We ran HSE06 hybrid DFT on rhombohedral Mn₃Tb₄GeO₁₄ (R-3m) (remark: 4f levels left out) and found that its theoretical smallest valence-to-conduction band separation at the same k-point is 3.04 eV and its theoretical E_g^SOC is 2.94 eV.
We ran r2SCAN meta-GGA on orthorhombic TiBa₂SiN₄ (Pca2₁) and found that its theoretical smallest valence-to-conduction band separation at the same k-point is 2.52 eV.